Calculated properties

formula  space group  system  theory  result
Al2GaInO6  R3, No. 146  (0001) biaxial strain, ε = -0.8%  DFT (PBE)  strain component in the direction normal to (0001) 0.513 %
cesium calcium hydride (CsCaH3)  Pm-3m, No. 221  +2% biaxial strain in (111), no Poisson relaxation  r²SCAN+D4  electron band mass 0.48 m_0